DFT results

PBEsol on HSE06 geometries predicts that strontium replacing gallium (Sr_Ga) in β-Ga₂O₃ (charge +1, spin 1, on the Ga site with 6 O at a mean 2.00 Å, about Cs symmetry, nucleus: O with 3 Ga at 1.87 to 2.08 Å, 2.36 Å from the atom with the most spin, mean of 2 alike) (remark: a lower, rearranged state exists) has an isotropic hyperfine parameter a for ¹⁷O of -23.5 MHz, an anisotropic part b of the ¹⁷O hyperfine interaction (A∥ = a_iso + 2b) of -26.2 MHz and a Voronoi spin population of the atom of 0.337 electrons. r2SCAN predicts that an O atom (bonded to 2 In and 1 Zn; 3.49 Å from the defect) at interstitial H (charge +1; as a hydroxyl; nearest metals Ga at 2.5 Å, In at 2.6 Å, In at 2.7 Å, Ga at 2.9 Å and Zn at 3.0 Å) in a-InGaZnO (In:Ga:Zn = 1:1:2) (remark: such values missed their lab check; a learned potential made the glass) has a NQCC C_Q for ¹⁷O of 5.53 MHz and a ηQ of 0.38. r2SCAN predicts that a Si dangling bond (backed by two Si and one Ge, a centre of the Pb family) near the interface of SiO₂ on Si₀.₅Ge₀.₅(001) with the in-plane lattice parameter of the Si₀.₅Ge₀.₅ fixed to that of Si (0.9 Å into the Si0.5Ge0.5 from interface 1, total charge 0, reaction: Si-Cl + H2O → Si-OH + HCl) (remark: one path at one site in one model; not checked against measurements) has a forward activation energy of 0.67 eV, an activation energy of the reverse reaction of 0.21 eV and an energy of the final state relative to the initial state of 0.46 eV. HSE06 on r2SCAN geometries gives an O atom (bonded to 2 In and 2 Zn at 1.98 to 2.15 Å) in amorphous In-Zn-O with In:Zn = 2:1 (defect-free, quenched sample 4) (remark: such values missed their lab check; a learned potential made the glass) a NQCC C_Q for ¹⁷O of -1.80 MHz. HSE06 gives interstitial O atom in the vicinity of the a-HfO₂/a-SiO₂ interface (5.3 Å into the amorphous HfO2 from interface 1, bonded to 2 O at charge +2, bonded to 3 Hf at charge -2) (remark: one site in one model; this method missed its lab check) an isotropic O-17 hyperfine coupling constant of the atom with the largest spin density, charge state -1 of -57.8 MHz. r2SCAN+rVV10 predicts that a free-standing (101) film of 8 cation layers cut from monoclinic (P21/c) Hf0.5Zr0.5O2 (Hf and Zr in alternate planes, with 2 H2O taken up on each face per 41 Å² cell) (remark: not checked against measurements) has a ⟨q_Bader⟩ of cations in cation layer 1 (surface layer = 1, average of both faces) of 2.64 e, a ⟨q_Bader⟩ of cations in cation layer 2 (surface layer = 1, average of both faces) of 2.68 e, a ⟨q_Bader⟩ of cations in cation layer 3 (surface layer = 1, average of both faces) of 2.66 e and a ⟨q_Bader⟩ of cations in cation layer 4 (surface layer = 1, average of both faces) of 2.67 e. r2SCAN predicts that an In atom (bonded to 6 O; 2.73 Å from the defect) at interstitial H (charge +1; as a hydroxyl; nearest metals Zn at 2.5 Å, In at 2.6 Å, In at 2.7 Å, In at 2.9 Å and In at 3.1 Å) in amorphous In-Zn-O with In:Zn = 5:1 (remark: such values missed their lab check, which had only other elements; a learned potential made the glass) has a ¹¹⁵In nuclear quadrupole coupling constant (C_Q) of 352 MHz and a ηQ of 0.87. optB88-vdW on rev-vdW-DF2 geometries predicts that an ordered monolayer of the sulfonic acid C4H10O3S (R-SO3H → RSO3* + H*, R = butyl, H* on a surface anion) on adsorbate-free wurtzite-structure ZnO(101̄0) (3.98 molecules per nm², 2 per cell) (remark: this kind of calculation missed its lab check; such changes were mostly too negative) has a work function shift relative to the uncoated surface, from the vacuum potential step in the absence of band bending of -0.64 eV. r2SCAN on r2SCAN+rVV10 geometries predicts that a Si atom (in SiH3; bonded to 3 H, and to N of the surface) of reacted Si2H6 (split into H5NSi (with NH2 from the slab, with no bond to the surface) and SiH3 (on Si)) on Si(100)-(2×1), with one NH2 and one H on each dimer, and every NH2 on the same side of the row (coverage 0.85 per nm²) (remark: other products may be lower) has a ground-state QTAIM charge of Si of 2.74 e, a Bader charge of Si with the core hole (hole charge included) of 2.10 e and an adsorbate Bader electron gain in the core-hole state (overstates charge transfer) of 0.58. r2SCAN ΔSCF on HSE06 geometries gives an N atom (bonded to 1 H at 1.03 Å and 3 Si at 1.84 to 1.89 Å; 3.4 Å from the defect's centre; 1.4 Å into the amorphous Si3N4 from the interface) at interstitial H (charge +1; 0.4 Å into the amorphous Si3N4 from the interface) in a stack of Si₃N₄ film on the Si(001) substrate (remark: atoms' shifts narrowly missed their lab check; one small model of the interface; a bond of the stack has broken) a N 1s core-level shift with respect to the mean binding energy in the interior of a-Si₃N₄ without the defect of 1.92 eV. PBEsol on r2SCAN geometries gives germanium replacing silicon (Ge_Si) in ruthenium silicide (RuSi) (Pm3̄m) (remark: not checked against measurements) a Ge impurity formation energy, referenced to bulk Ge and bulk Si of 0.94 eV. PBEsol gives the band of the Si-O stretch of OH bonded to Si (mixed with the motion of the slab's own bonds; the lower in wavenumber of 2 such; 3 modes per cell) at the reacting site after the step O-SiMe3* + MoO2Cl2 → O-MoO2Cl* + SiMe3Cl (earlier: SiMe3(NMe2) binds at O-H and loses NMe2 as HNMe2) on OH-terminated α-cristobalite SiO₂(101) with 4.9 single Si-OH groups per nm² (1.6 nm² cell) (remark: not checked against measurements; the product may have lower forms; rough, from few k-points) a total in-plane IR intensity per cell (both components added) of 510 km/mol.